First-principles data

HSE06 predicts that the praseodymium silver oxide Pr₂Ag₂O₅ in #12 has a calculated band gap of 0.0 eV. PBEsol predicts that a W-on-I substitution (WI) (site 2 of 4) in NaAuI₄O₁₂ in #1 (on 1 of 8 sublattice sites) has a net spin moment of the cell of 1 μB and a largest spin moment on one atom of 0.425 μB. MS-B86bl gives intermetallic Zr₃Rh₂AuAl₃(101̄0) in #189 (thickness t = 18.8 Å) (remark: doubtful: it includes the strain energy of another functional's geometry) a surface energy of 2.1 J/m². MS0 predicts that W₄MoS₆Te₄ in #8 has a calculated band gap of 1.0 eV. r2SCAN predicts that a Na-on-Ti substitution (NaTi) in γ-titanium aluminide in #123 (on 1 of 16 sublattice sites) has a substitution energy of 2.3 eV. PBEsol predicts that intermetallic Ni₃Cu(100) in #44 (thickness t = 4.9 Å) has a mean distance to the nearest neighbour of 2.367 Å, a distance between the film's outermost nuclei of 3.666 Å and a shortest distance between two atoms of 2.353 Å. r2SCAN predicts that Cu3Ag3O2 in P1 has a formation energy of -0.2 eV per atom. PBEsol predicts that ZnAlNO in #29 has an onset of strong absorption (10 per μm) of 3.763 eV, a reflectance at 589 nm of 15.29 %, a refractive index at 589 nm of 2.284, an extinction coefficient at 589 nm of 0.002, a refractive index at 193 nm of 2.533 and an extinction coefficient at 193 nm of 0.805. PET-OMat-S+D3(BJ) (machine-learned potential) predicts that a Si-on-B substitution (SiB) in In₂AlBSb₄ in #25 (on 1 of 4 sublattice sites) has a substitution energy of -1.1 eV. PBE0 gives Na4H8InBO8Cl2 in P-4m2 (remark: doubtful: it includes the strain energy of another functional's geometry) an energy of mixing from Na2H4BO4Cl and Na2H4InO4Cl in the P4/nmm structure of 1.012 meV/atom. optPBE-vdW gives double perovskite La₂NiTiO₆(010) (thickness t = 5.5 Å) an electron affinity of 4.0 eV. HSE06 predicts that cesium zirconate in #63 has a calculated widest gap near the Fermi level of 5.406 eV and a calculated gap between filled and empty levels of 5.406 eV.